Calculated properties

[r2SCAN with HSE06 band edges] Sr₆ScAl(BO₃)₆ in R3̄, Gd_Sr defect (remark: 4f levels left out): transition level above valence band (+1/0) = 5.69 eV, transition level below conduction band (+1/0) = 1.20 eV, transition level above valence band (0/-1) = 5.84 eV, transition level below conduction band (0/-1) = 1.06 eV
[DD-RSH-CAM] CuAu-ordered GaSb₀.₅As₀.₅, O_Sb defect (remark: further charges may be stable): transition level above valence band (+1/-1) = 0.08 eV, transition level below conduction band (+1/-1) = 0.61 eV